Calculated properties

Nb2Ni3Ru3 (Pmmm) by r²SCAN => logarithmic volume derivative of the magnetic moment 7.82, hydrostatic bulk modulus 255 GPa
La3SnO3 (C2/m, No. 12) by r²SCAN => logarithmic volume derivative of the magnetic moment -4.40, hydrostatic bulk modulus 79.3 GPa
TiFeB3 (Cmcm, No. 63) by r²SCAN => logarithmic volume derivative of the magnetic moment 2.15, hydrostatic bulk modulus 236 GPa
TiIr2Cu (P4/mmm, No. 123) by r²SCAN => logarithmic volume derivative of the magnetic moment 5.09, hydrostatic bulk modulus 259 GPa
Co2NiGa (Cmcm, No. 63) by r²SCAN => logarithmic volume derivative of the magnetic moment 0.68, hydrostatic bulk modulus 187 GPa
Fe6GaGe (P4/mmm, No. 123) by r²SCAN => logarithmic volume derivative of the magnetic moment 0.71, hydrostatic bulk modulus 160 GPa
Y2Mg (P4/mmm) by r²SCAN => logarithmic volume derivative of the magnetic moment 0.42, hydrostatic bulk modulus 41.9 GPa
NiRh4Pt3 (I4/mmm, No. 139) by r²SCAN => logarithmic volume derivative of the magnetic moment 3.40, hydrostatic bulk modulus 255 GPa
MnPd2Te6 (C2/m, No. 12) by r2SCAN+rVV10 => logarithmic volume derivative of the magnetic moment 0.35, hydrostatic bulk modulus 33.2 GPa
HfFe6Ge4Si2 (P6/mmm, No. 191) by r²SCAN => logarithmic volume derivative of the magnetic moment 0.92, hydrostatic bulk modulus 152 GPa
PdCrTe4 (C2/m, No. 12) by r2SCAN+rVV10 => logarithmic volume derivative of the magnetic moment 0.50, hydrostatic bulk modulus 40.2 GPa
Nb2FeAl3 (P63/mmc) by r²SCAN => logarithmic volume derivative of the magnetic moment 1.29, hydrostatic bulk modulus 158 GPa
MnCoAl2 (P4/mmm, No. 123) by r²SCAN => logarithmic volume derivative of the magnetic moment 2.34, hydrostatic bulk modulus 119 GPa
Eu2O2Te (I4/mmm, No. 139) by r²SCAN => logarithmic volume derivative of the magnetic moment 0.03, hydrostatic bulk modulus 50.4 GPa
Zr2VMn3 (R-3m) by r²SCAN => logarithmic volume derivative of the magnetic moment 1.50, hydrostatic bulk modulus 86.1 GPa
4H-BaRhO3 by r²SCAN => logarithmic volume derivative of the magnetic moment 0.09, hydrostatic bulk modulus 121 GPa
YSc4Hf (Amm2, No. 38) by r²SCAN => logarithmic volume derivative of the magnetic moment 1.17, hydrostatic bulk modulus 58.1 GPa
VCo4Ga3 (I4/mmm, No. 139) by r²SCAN => logarithmic volume derivative of the magnetic moment 1.91, hydrostatic bulk modulus 186 GPa
YTi2O5 (Pmmn, No. 59) by r2SCAN+U => logarithmic volume derivative of the magnetic moment -0.02, hydrostatic bulk modulus 103 GPa
V2Ni2Ga (Cmmm) by r²SCAN => logarithmic volume derivative of the magnetic moment 5.53, hydrostatic bulk modulus 166 GPa
Ni2FeTi3(PO4)6 (R3, No. 146) by r2SCAN+U => logarithmic volume derivative of the magnetic moment 0.05, hydrostatic bulk modulus 138 GPa
Cr3Ni3Rh2 (Immm, No. 71) by r²SCAN => logarithmic volume derivative of the magnetic moment 1.46, hydrostatic bulk modulus 180 GPa
Ba2BiCoO6 (I4/mmm, No. 139) by r2SCAN+U => logarithmic volume derivative of the magnetic moment 0.24, hydrostatic bulk modulus 116 GPa
Pd4Au (Immm, No. 71) by r²SCAN => logarithmic volume derivative of the magnetic moment 0.67, hydrostatic bulk modulus 177 GPa